Within vdW-DF3-opt2, the (110) surface of MgPtAs (F-43m) (8.6 Å film) (remark: doubtful: it includes the strain energy of another functional's geometry) is found to have a surface energy per unit area of 1.02 J/m².
Within GGA-PBEsol, a tetragonal OsAl2(100) slab (I4/mmm, tetragonal) (film thickness 9.5 Å) is found to have a surface energy per unit area of 2.98 J/m².
a hexagonal molybdenum dinitride(11-20) slab (P-6m2, hexagonal) (film thickness 14.4 Å) was studied in GGA-PBEsol, where its surface energy per unit area equals 3.33 J/m².
Within GGA-PBEsol, a Cr2AlB2 MAB phase(100) slab (film thickness 4.4 Å) is found to have a surface energy per unit area of 3.70 J/m².
an orthorhombic V5Cu(010) slab (Cmmm, orthorhombic) (film thickness 18.0 Å) was studied in HISS (remark: doubtful: it includes the strain energy of another functional's geometry), where its surface energy per unit area equals 3.29 J/m².
a monoclinic Ta4Mo3(100) slab (C2/m, monoclinic) (film thickness 15.2 Å) was studied in vdW-DF3-opt1 (remark: doubtful: it includes the strain energy of another functional's geometry), where its surface energy per unit area equals 3.19 J/m².
a hexagonal TaFeGe(10-10) slab (P-62m, hexagonal) (film thickness 16.1 Å) was studied in r²SCAN (remark: doubtful), where its surface energy per unit area equals 1.68 J/m².
Within BEEF-vdW, the (110) surface of Pd5Zn4Al (P4/mmm) (4.4 Å film) (remark: doubtful: it includes the strain energy of another functional's geometry) is found to have a surface energy per unit area of 1.12 J/m².
Within r²SCAN, a tetragonal RhPdGa(110) slab (I4mm, tetragonal) (film thickness 12.3 Å) is found to have a surface energy per unit area of 1.57 J/m².
Within r²SCAN, a cubic Ra2TlTaO6(110) slab (Fm-3m, cubic) (film thickness 6.0 Å) is found to have a surface energy per unit area of 1.11 J/m².
The (110) surface of AuCu3 (Pmmm) (4.3 Å film) was studied in EAM (force field), where its surface energy per unit area equals 1.34 J/m².
Within PET-MAD-S 1.6 (machine-learned potential), a monoclinic Ag3In2Sn2(001) slab (C2/m, monoclinic) (film thickness 9.6 Å) is found to have a surface energy per unit area of 0.46 J/m².
Within PET-OMat-S (machine-learned potential), an orthorhombic PbCd4Te5(100) slab (Imm2, orthorhombic) (film thickness 4.6 Å) is found to have a surface energy per unit area of 0.15 J/m².
Within DFT-LDA, an orthorhombic TlCuZrSe3(110) slab (Cmcm, orthorhombic) (film thickness 7.4 Å) (remark: doubtful: it includes the strain energy of another functional's geometry) is found to have a surface energy per unit area of 0.53 J/m².
a tetragonal AgZnPS4(100) slab (I-4, tetragonal) (film thickness 14.2 Å) was studied in r²SCAN, where its surface energy per unit area equals 0.30 J/m².
The (10-11) surface of Rh4Ni (R-3m) (9.2 Å film) was studied in WC (remark: doubtful: it includes the strain energy of another functional's geometry), where its surface energy per unit area equals 2.88 J/m².
an orthorhombic Mg5Sb(100) slab (Cmmm, orthorhombic) (film thickness 8.9 Å) was studied in HSE (remark: doubtful: it includes the strain energy of another functional's geometry), where its surface energy per unit area equals 0.62 J/m².
an orthorhombic SrMg2Ag(001) slab (Cmcm, orthorhombic) (film thickness 4.2 Å) was studied in GGA-PBEsol, where its surface energy per unit area equals 0.78 J/m².
Within PET-OMAD-S (machine-learned potential), the (11-20) surface of V4AuCuC2 (P-6m2) (4.3 Å film) is found to have a surface energy per unit area of 2.71 J/m².
Within HSE, a trigonal Ni2AgAl3(11-20) slab (P3m1, trigonal) (film thickness 5.6 Å) (remark: doubtful: it includes the strain energy of another functional's geometry) is found to have a surface energy per unit area of 1.37 J/m².
The (11-20) surface of Sr3SSe2 (P-3m1) (6.5 Å film) was studied in HSE, where its surface energy per unit area equals 0.85 J/m².
The (101) surface of La3V2N6 (I4/mmm) (11.4 Å film) was studied in HSEsol (remark: doubtful: it includes the strain energy of another functional's geometry), where its surface energy per unit area equals 1.39 J/m².
Within HSE, the (001) surface of Zr2Sn (Pnma) (13.7 Å film) (remark: doubtful: it includes the strain energy of another functional's geometry) is found to have a surface energy per unit area of 1.83 J/m².
an orthorhombic copper(II) tantalate(100) slab (Imm2, orthorhombic) (film thickness 8.5 Å) was studied in r²SCAN, where its surface energy per unit area equals 1.13 J/m².
a monoclinic GeSiO4(010) slab (Pc, monoclinic) (film thickness 21.2 Å) was studied in LAK (remark: doubtful: it includes the strain energy of another functional's geometry), where its surface energy per unit area equals 1.72 J/m².
a monoclinic Sc3Co2Si4(010) slab (C2/m, monoclinic) (film thickness 3.9 Å) was studied in r²SCAN, where its surface energy per unit area equals 1.89 J/m².
Within DFT-LDA, a cubic CoGaGe(110) slab (F-43m, cubic) (film thickness 5.9 Å) (remark: doubtful: it includes the strain energy of another functional's geometry) is found to have a surface energy per unit area of 1.49 J/m².
a tetragonal Cd2Hg2ZnSe5(100) slab (I-4m2, tetragonal) (film thickness 6.4 Å) was studied in PET-MAD-S 1.6 (machine-learned potential), where its surface energy per unit area equals 0.34 J/m².
a monoclinic Tl2ZrBr6(001) slab (C2/m, monoclinic) (film thickness 12.2 Å) was studied in GGA-PBEsol, where its surface energy per unit area equals 0.05 J/m².
Within r²SCAN, a monoclinic NbVSb4(010) slab (Cm, monoclinic) (film thickness 7.2 Å) is found to have a surface energy per unit area of 1.23 J/m².
The (100) surface of Ti6C2N (P42/mnm) (9.9 Å film) was studied in SevenNet-0 (machine-learned potential), where its surface energy per unit area equals 2.42 J/m².
Within PET-OMat-S (machine-learned potential), the (100) surface of GeSc2Te4 (I-4m2) (11.6 Å film) is found to have a surface energy per unit area of 0.15 J/m².